We ran DFT (r2SCAN) on orthorhombic Al2 Ba1 Si2 (space group Pnma) and found that its formation energy is -0.37 eV per atom. When hexagonal Hf3 Sb1 Te3 (space group P6_3/m) is calculated with DFT (PBEsol), the formation energy is -0.73 eV per atom. We ran DFT (r2SCAN) on hexagonal Ag7 Sb1 (space group P-6m2) and found that its formation energy is 0.03 eV per atom. When half-Heusler FeZrTe is calculated with DFT (r2SCAN), the formation energy is -0.44 eV per atom. When rhombohedral La4 Lu1 (space group R-3m) is calculated with DFT (r2SCAN), the formation energy is 0.03 eV per atom. We ran r²SCAN+rVV10 on rhombohedral Mn1 O3 Pt1 (space group R3c) and found that its formation energy is -1.17 eV per atom. When Cs2PbGeCl6 (space group Pc) is calculated with DFT (r2SCAN), the formation energy is -1.64 eV per atom. We ran r²SCAN+rVV10 on Cs2SrCdBr6 (space group P21/c) and found that its formation energy is -1.88 eV per atom. When orthorhombic Ba2 Cu3 P4 (space group Ibam) is calculated with DFT (r2SCAN), the formation energy is -0.73 eV per atom. When PdRhO2 delafossite is calculated with r²SCAN+rVV10, the formation energy is -0.76 eV per atom. When rhombohedral Mg1 O3 Zr1 (space group R3c) is calculated with DFT (r2SCAN), the formation energy is -3.39 eV per atom. We ran DFT (r2SCAN) on orthorhombic Al3 Li1 Ti2 (space group Cmmm) and found that its formation energy is -0.34 eV per atom. We ran DFT (r2SCAN) on orthorhombic Cu4 H4 Mg1 Ni1 (space group Cmmm) and found that its formation energy is 0.09 eV per atom. We ran DFT (r2SCAN) on hexagonal Cu1 K1 Se1 (space group P6_3/mmc) and found that its formation energy is -0.81 eV per atom. When CsAgPbF6 (space group P312) is calculated with DFT (r2SCAN), the formation energy is -2.16 eV per atom. When monoclinic K1 Mo2 Re1 Te3 (space group P2_1/m) is calculated with r²SCAN+rVV10, the formation energy is -0.44 eV per atom. We ran r²SCAN+rVV10 on tetragonal Br4 Mg1 Tl2 (space group I4/mmm) and found that its formation energy is -1.24 eV per atom. When Sr2ScAsO6 (space group Fm-3m) is calculated with DFT (r2SCAN), the formation energy is -2.89 eV per atom. We ran r²SCAN+rVV10 on NaAuTe2 (space group C2/m) and found that its formation energy is -0.45 eV per atom. When ErVO4 (space group I41/a) is calculated with DFT (r2SCAN), the formation energy is -3.30 eV per atom. We ran r²SCAN+rVV10 on CaSc2Se4 (space group P2/m) and found that its formation energy is -2.07 eV per atom. We ran DFT (r2SCAN) on tetragonal Al6 Ta1 Ti1 (space group P4/mmm) and found that its formation energy is -0.40 eV per atom. In the lab, BiBr3 (P21/c) shows a formation enthalpy of -276 kJ/mol (298 K). We ran HSE06+D3 on BiBr3 (space group P21/c) and found that its formation energy is -0.75 eV per atom. When rhombohedral Al1 K1 Mo2 O8 (space group R-3) is calculated with DFT (r2SCAN), the formation energy is -2.40 eV per atom. We ran DFT (PBEsol) on tetragonal Au2 Sn1 Zn2 (space group I4/mmm) and found that its formation energy is -0.16 eV per atom. We ran r²SCAN+D4 on Hf3Te2 (space group I4/mmm) and found that its formation energy is -0.70 eV per atom. When hexagonal Co3 Ge2 Si1 (space group P-62m) is calculated with DFT (r2SCAN), the formation energy is -0.12 eV per atom. When trigonal Na3 O14 V5 (space group P31m) is calculated with DFT (r2SCAN), the formation energy is -2.45 eV per atom. When ErCd2In (space group Cmcm) is calculated with DFT (r2SCAN), the formation energy is -0.37 eV per atom. When monoclinic Ba2 Bi1 S4 Tl1 (space group P2/c) is calculated with r²SCAN+rVV10, the formation energy is -1.46 eV per atom. We ran DFT (r2SCAN) on orthorhombic Cu1 F2 Nb1 O2 (space group Cmcm) and found that its formation energy is -2.45 eV per atom. We ran DFT (r2SCAN) on Zr2BeP2 (space group P63/mmc) and found that its formation energy is -1.14 eV per atom.